DFT-PBEsol predicts that Al1 In3 N2 Sb2 (Pmm2, orthorhombic) has a crystallographic density D_x of 6.090 g/cm³, a mean nearest-neighbour distance of 2.268 Å, a length of lattice vector a of 3.300 Å, a b lattice parameter of 4.289 Å, a cell length c of 12.39 Å and an average distance from the In site to its 2 nearest neighbors of 2.235 Å. DFT-PBEsol predicts that Ag2InAl3 (Fmm2) has a crystallographic density D_x of 6.214 g/cm³, a mean nearest-neighbour distance of 2.720 Å, a length of lattice vector a of 5.366 Å, a b lattice parameter of 9.179 Å, a cell length c of 8.931 Å and an average distance from the Ag site to its 10 nearest neighbors of 2.762 Å. DFT-PBE gives ScAlN2 (R-3m) a crystallographic density D_x of 4.154 g/cm³, a mean nearest-neighbour distance of 2.128 Å, a length of lattice vector a of 3.057 Å, a cell length c of 14.81 Å and an average distance from the Al site to its 6 nearest neighbors of 2.101 Å. DFT-PBEsol predicts that Nb1 O6 Ta1 Zn1 (P42nm, tetragonal) has a crystallographic density D_x of 7.022 g/cm³, a mean nearest-neighbour distance of 1.991 Å, a length of lattice vector a of 4.743 Å, a cell length c of 9.150 Å and an average distance from the Zn site to its 6 nearest neighbors of 2.108 Å. DFT-PBE predicts that Cd1 O5 Sn2 (Cmcm, orthorhombic) has a crystallographic density D_x of 6.062 g/cm³, a mean nearest-neighbour distance of 2.080 Å, a length of lattice vector a of 3.986 Å, a b lattice parameter of 10.88 Å, a cell length c of 10.86 Å and an average distance from the Cd site to its 6 nearest neighbors of 2.331 Å. Measurements on MgSiN2 (Pna21) find a density of 3140 kg/m³ (ceramic, 300 K). DFT-PBEsol gives magnesium silicon nitride (P-6m2, hexagonal) a crystallographic density D_x of 2.576 g/cm³, a mean nearest-neighbour distance of 1.856 Å, a length of lattice vector a of 3.215 Å, a cell length c of 5.788 Å and an average distance from the Mg site to its 3 nearest neighbors of 1.856 Å. DFT-PBEsol gives ordered Sr0.5Ca0.5 (P4/mmm, tetragonal) a crystallographic density D_x of 2.301 g/cm³, a mean nearest-neighbour distance of 4.005 Å, a length of lattice vector a of 4.005 Å, a cell length c of 5.746 Å and an average distance from the Ca site to its 8 nearest neighbors of 4.020 Å. DFT-PBE gives Pt3Si3BC (Amm2) a crystallographic density D_x of 7.853 g/cm³, a mean nearest-neighbour distance of 2.115 Å, a length of lattice vector a of 2.733 Å, a b lattice parameter of 6.786 Å, a cell length c of 15.79 Å and an average distance from the Si site to its first coordination shell of 2.822 Å. DFT-PBE gives Ag2CuIn (Pmm2) a crystallographic density D_x of 9.324 g/cm³, a mean nearest-neighbour distance of 2.866 Å, a length of lattice vector a of 4.675 Å, a b lattice parameter of 5.944 Å, a cell length c of 5.052 Å and an average distance from the In site to its 12 nearest neighbors of 2.924 Å. DFT-r2SCAN gives ordered AlP0.4As0.6 (Imm2, orthorhombic) a crystallographic density D_x of 3.201 g/cm³, a mean nearest-neighbour distance of 2.399 Å, a length of lattice vector a of 3.957 Å, a b lattice parameter of 19.77 Å, a cell length c of 5.591 Å and an average distance from the Al site to its 4 nearest neighbors of 2.422 Å. DFT-r2SCAN predicts that Hf1 O8 Si3 (P-4m2, tetragonal) has a crystallographic density D_x of 2.747 g/cm³, a mean nearest-neighbour distance of 1.636 Å, a length of lattice vector a of 5.455 Å, a cell length c of 7.938 Å and an average distance from the Hf site to its 4 nearest neighbors of 1.915 Å. DFT-PBEsol gives Au1 Ni2 (Immm, orthorhombic) a crystallographic density D_x of 13.79 g/cm³, a mean nearest-neighbour distance of 2.524 Å, a length of lattice vector a of 2.709 Å, a b lattice parameter of 3.425 Å, a cell length c of 8.162 Å and an average distance from the Au site to its 12 nearest neighbors of 2.639 Å. PBE+D3(BJ) predicts that Mn1 S4 V1 (P-6m2, hexagonal) has a crystallographic density D_x of 4.081 g/cm³, a mean nearest-neighbour distance of 2.298 Å, a length of lattice vector a of 3.093 Å, a cell length c of 11.50 Å and an average distance from the Mn site to its 6 nearest neighbors of 2.270 Å. DFT-PBEsol predicts that Mo1 Sn2 (I4/mmm, tetragonal) has a crystallographic density D_x of 9.658 g/cm³, a mean nearest-neighbour distance of 2.879 Å, a length of lattice vector a of 3.564 Å, a cell length c of 9.026 Å and an average distance from the Sn site to its 10 nearest neighbors of 2.958 Å. As measured, SnO (tP4, P4/nmm) has a density of 6.45 g/cm³. rev-vdW-DF2 predicts that tin(II) oxide (Fm-3m, cubic) has a crystallographic density D_x of 6.787 g/cm³, a mean nearest-neighbour distance of 2.545 Å, a length of lattice vector a of 5.089 Å and a minimum distance from Sn to any other atom of 2.545 Å. DFT-PBEsol gives C2 Cr1 Mn1 (Amm2, orthorhombic) a crystallographic density D_x of 7.071 g/cm³, a mean nearest-neighbour distance of 1.740 Å, a length of lattice vector a of 2.547 Å, a b lattice parameter of 3.460 Å, a cell length c of 6.980 Å and an average distance from the Cr site to its 15 nearest neighbors of 2.386 Å. DFT-PBE predicts that ZrTaSiGe (Pmmm) has a crystallographic density D_x of 8.797 g/cm³, a mean nearest-neighbour distance of 2.672 Å, a length of lattice vector a of 3.781 Å, a b lattice parameter of 4.887 Å, a cell length c of 7.619 Å and an average distance from the Zr site to its 4 nearest neighbors of 2.708 Å. As measured, Pt2Si (I4/mmm) has a density of 16.268 g/cm³ (X-ray). DFT-PBEsol gives diplatinum silicide (Pnma, orthorhombic) a crystallographic density D_x of 16.01 g/cm³, a mean nearest-neighbour distance of 2.362 Å, a length of lattice vector a of 6.426 Å, a b lattice parameter of 3.643 Å, a cell length c of 7.415 Å and an average distance from the Pt site to its 13 nearest neighbors of 2.843 Å. In the lab, TiB2 (P6/mmm) shows a density of 4.5 g/cm³ (whisker) and a = 3.026 Å (hexagonal). DFT-r2SCAN predicts that hexagonal titanium diboride has a crystallographic density D_x of 4.504 g/cm³, a mean nearest-neighbour distance of 1.958 Å, a length of lattice vector a of 3.028 Å, a cell length c of 3.227 Å and an average distance from the Ti site to its 12 nearest neighbors of 2.379 Å. DFT-PBE gives AlZn (Pmma) a crystallographic density D_x of 4.730 g/cm³, a mean nearest-neighbour distance of 2.753 Å, a length of lattice vector a of 4.802 Å, a b lattice parameter of 2.863 Å, a cell length c of 4.717 Å and an average distance from the Al site to its 12 nearest neighbors of 2.844 Å. In the lab, NiTi (Pm-3m) shows a density of 6.45 g/cm³ (austenite, typical value for wire) and a = 3.01 Å (CsCl type). DFT-PBEsol gives B2 NiTi a crystallographic density D_x of 6.771 g/cm³, a mean nearest-neighbour distance of 2.570 Å, a length of lattice vector a of 2.968 Å and a minimum distance from Ni to any other atom of 2.570 Å. DFT-PBE predicts that Ge1 Pt2 Ru2 Si3 (Pm, monoclinic) has a crystallographic density D_x of 10.54 g/cm³, a mean nearest-neighbour distance of 2.445 Å, a length of lattice vector a of 5.646 Å, a b lattice parameter of 3.233 Å, a cell length c of 6.464 Å and a conventional-cell β of 90.25 deg. DFT-PBE gives Ge1 Si2 (P3m1, trigonal) a crystallographic density D_x of 3.328 g/cm³, a mean nearest-neighbour distance of 2.393 Å, a length of lattice vector a of 3.928 Å, a cell length c of 9.620 Å and an average distance from the Ge site to its 4 nearest neighbors of 2.415 Å. DFT-PBE gives ordered Hf0.5Zr0.5 (Pm-3m, cubic) a crystallographic density D_x of 9.933 g/cm³, a mean nearest-neighbour distance of 3.082 Å, a length of lattice vector a of 3.559 Å and a minimum distance from Zr to any other atom of 3.082 Å. DFT-PBE gives Hf1 O6 Si2 (C222, orthorhombic) a crystallographic density D_x of 3.486 g/cm³, a mean nearest-neighbour distance of 1.673 Å, a length of lattice vector a of 5.239 Å and a cell length c of 6.047 Å. DFT-r2SCAN predicts that ordered Cd0.5Hg0.5S (R3m, rhombohedral) has a crystallographic density D_x of 6.067 g/cm³, a mean nearest-neighbour distance of 2.555 Å, a length of lattice vector a of 4.183 Å, a cell length c of 20.43 Å and an average distance from the Cd site to its 4 nearest neighbors of 2.550 Å. As measured, Sb2O3 (phase not stated) has a density of 5.75 g/cm³ (pigment, from specific gravity). DFT-r2SCAN gives Sb2O3 (P42/mcm) a crystallographic density D_x of 6.609 g/cm³, a mean nearest-neighbour distance of 2.267 Å, a length of lattice vector a of 5.225 Å, a cell length c of 5.365 Å and an average distance from the Sb site to its 6 nearest neighbors of 2.274 Å. Measurements on CuCl (cubic, F-43m) find a density of 4.14 g/cm³ (298 K). PBE+D3(BJ) gives copper monochloride (P42/ncm, tetragonal) a crystallographic density D_x of 3.898 g/cm³, a mean nearest-neighbour distance of 2.161 Å, a length of lattice vector a of 3.864 Å, a cell length c of 11.29 Å and a minimum distance from Cu to any other atom of 2.161 Å. Experimentally, LaP (Fm-3m) has a density of 5.22 g/cm³ and a = 6.02 Å (cubic). DFT-PBEsol predicts that rock-salt lanthanum monophosphide has a crystallographic density D_x of 5.272 g/cm³, a mean nearest-neighbour distance of 2.991 Å, a length of lattice vector a of 5.982 Å and an average distance from the P site to its 6 nearest neighbors of 2.991 Å. DFT-PBEsol predicts that C2 Si1 Ti1 (R3m, rhombohedral) has a crystallographic density D_x of 3.577 g/cm³, a mean nearest-neighbour distance of 1.928 Å, a length of lattice vector a of 3.169 Å, a cell length c of 16.00 Å and an average distance from the Ti site to its 4 nearest neighbors of 2.012 Å. PBE+D3(BJ) predicts that S4 V1 Zr1 (P2/m, monoclinic) has a crystallographic density D_x of 3.975 g/cm³, a mean nearest-neighbour distance of 2.414 Å, a length of lattice vector a of 5.559 Å, a b lattice parameter of 3.420 Å, a cell length c of 5.942 Å and a conventional-cell β of 90.28 deg. Experiment gives LiTaO3 (R-3c) a = 5.22, c = 13.763 Å (trigonal). Experiment gives LiTaO3 (3m, R3c) a density of 7.45 g/cm³ (single crystal). DFT-PBEsol gives paraelectric lithium metatantalate a crystallographic density D_x of 7.392 g/cm³, a mean nearest-neighbour distance of 1.971 Å, a length of lattice vector a of 5.183 Å, a cell length c of 13.66 Å and an average distance from the Ta site to its 6 nearest neighbors of 1.981 Å.